Relaxed structures from a DFT study of the reaction SiH3Cl* → SiH3* + Cl* on Co/Si-terminated CoSi(100) precovered with 8.5 Cl per nm²

They can include metastable forms and reference structures, such as a clean host or a free molecule. Learned potentials proposed many of the starting structures, and made any amorphous part.

A slab (Cl10Co48Si48), relaxed in rev-vdW-DF2 with the first 48 atoms held:
106
Lattice="12.4992 0 0 -3.1248 9.3744 0 0 0 27.5" pbc="T T F"
Co 0 2.219 6
Co 6.25 2.219 6
Co 3.125 5.344 6
Co 9.374 5.344 6
Co 0 8.469 6
Co 6.25 8.469 6
Si 0.983 0 6.055
Si 7.232 0 6.055
Si 4.107 3.125 6.055
Si 10.357 3.125 6.055
Si 0.983 6.25 6.055
Si 7.232 6.25 6.055
Si 4.687 0.58 6.874
Si 10.937 0.58 6.874
Co 2.468 1.562 6.929
Co 8.718 1.562 6.929
Si 1.562 3.704 6.874
Si 7.812 3.704 6.874
Co -0.657 4.687 6.929
Co 5.593 4.687 6.929
Si -1.562 6.829 6.874
Si 4.687 6.829 6.874
Co 2.468 7.812 6.929
Co 8.718 7.812 6.929
Co 4.687 2.468 8.21
Co 10.937 2.468 8.21
Co 1.562 5.593 8.21
Co 7.812 5.593 8.21
Co -1.562 8.718 8.21
Co 4.687 8.718 8.21
Si 0.58 1.562 8.264
Si 6.829 1.562 8.264
Si 3.704 4.687 8.264
Si 9.954 4.687 8.264
Si 0.58 7.812 8.264
Si 6.829 7.812 8.264
Co 5.344 0 9.138
Co 11.594 0 9.138
Si 3.125 0.983 9.084
Si 9.374 0.983 9.084
Co 2.219 3.125 9.138
Co 8.469 3.125 9.138
Si 0 4.107 9.084
Si 6.25 4.107 9.084
Co -0.906 6.25 9.138
Co 5.344 6.25 9.138
Si 3.125 7.232 9.084
Si 9.374 7.232 9.084
Co 0.029 2.215 10.412
Co 6.264 2.233 10.399
Co 3.115 5.344 10.442
Co 9.395 5.355 10.418
Co -0.011 8.46 10.434
Co 6.27 8.456 10.405
Si 4.117 9.371 10.446
Si 4.106 3.135 10.475
Si 10.363 3.129 10.458
Si 0.979 6.22 10.535
Si 7.24 6.233 10.487
Si -2.138 9.352 10.515
Si 10.944 0.526 11.299
Si 4.703 0.575 11.287
Co 8.721 1.527 11.291
Si 7.817 3.685 11.318
Co 5.62 4.667 11.322
Si 4.696 6.805 11.307
Co 2.484 7.799 11.316
Co 8.743 7.784 11.331
Co 2.478 1.527 11.373
Si 1.566 3.704 11.352
Co -0.62 4.637 11.354
Si -1.545 6.774 11.381
Co 10.929 2.417 12.506
Co 4.744 2.491 12.542
Co 4.747 8.748 12.527
Co 7.84 5.598 12.612
Si 0.541 1.535 12.726
Si 6.829 1.58 12.736
Si 9.967 4.633 12.749
Si 0.604 7.854 12.691
Co -1.56 8.674 12.715
Si 3.751 4.638 12.771
Co 1.647 5.647 12.758
Si 6.826 7.762 12.783
Co 8.49 3.038 13.399
Co 5.36 6.146 13.429
Si 9.445 0.887 13.517
Co 2.247 3.037 13.468
Si 9.346 7.117 13.547
Co 8.413 9.241 13.522
Co 2.255 9.296 13.462
Si 3.326 1.009 13.578
Co -0.862 6.105 13.56
Si 3.292 7.271 13.557
Si -0.005 3.82 13.683
Si 6.397 4.052 13.752
Cl 1.001 6.193 14.941
Cl -1.019 9.332 15.005
Cl 8.697 1.75 15.365
Cl 10.196 6.365 15.406
Cl 4.326 6.657 15.413
Cl 5.441 0.144 15.619
Cl 2.663 3.255 15.577
Cl -0.667 3.39 15.629
Cl 8.225 9.114 15.677
Cl 6.067 3.78 15.802
